First-principles data

crystal, space group, system, theory, remark, result
Co₂ScAl₃O₈, No. 166, -, r2SCAN+U, -, calculated electronic band gap 3.71 eV
KSr2HfTi2ON5, P4/nmm, -, r²SCAN, -, elastic shear modulus 46 GPa; Young's modulus of elasticity 121 GPa
Tl₂TiO₅, No. 15, -, r2SCAN+rVV10, -, mass density 8.76 g/cm^3; signed distance to the hull of all other phases (positive above) 93 meV per atom; atomization energy per atom 4.70 eV/atom
InGa3Se5, P1, -, HSE, -, calculated minimum vertical gap between the valence and conduction bands 2.71 eV; calculated band gap with SOC 2.59 eV
NiAl₂O₄, No. 91, (1 1 0)-oriented surface, r2SCAN+U, -, surface energy σ 1.48 J/m²
Ni₁₀Pd₆B, No. 229, -, r²SCAN, -, K0 188 GPa
MgInI3, Cmcm, -, r²SCAN, -, net magnetic moment μ 0.00 μB/atom
MnIn₁₅Te₇Se₁₆Cl, No. 8, -, r2SCAN+rVV10, -, mean atomic volume 33.8 Å³/atom
Gd2S3-type Sc2O3, Pnma, -, "the study of doping limits (r2SCAN, against HSE06's band edges)", -, n-type doping limit below the conduction band minimum -0.78 eV; p-type Fermi level limit above Ev 1.04 eV; doping limit (lesser of n-type and p-type) -0.78 eV
ScMnCo, No. 91, -, r²SCAN, -, mass density 5.84 g/cm^3; signed distance to the hull of all other phases (positive above) 13 meV per atom; atomization energy per atom 4.22 eV/atom; D(EF) 0.70 per eV per atom
La₅Th₃Ge₆, No. 1, (1 -2 0)-oriented surface, r²SCAN, -, surface energy σ 1.05 J/m²
ZrMo₂O₈, No. 126, (2 0 1)-oriented surface, r²SCAN, perhaps lowered by a distortion, surface energy σ 0.42 J/m²
ScNi4Ge, F-43m, "(111) surface, another cut, no spin", r²SCAN, -, surface energy σ 1.68 J/m²
Sc3SbTe3, Pm-3m, -, r2SCAN+rVV10, -, elastic shear modulus 37 GPa; Young's modulus of elasticity 93 GPa
Hf₂N, No. 166, (10-17)-oriented surface, r²SCAN, -, work function Φ 3.71 eV
CsTh₂TeSe₂, No. 164, -, r²SCAN, -, calculated electronic band gap 0.00 eV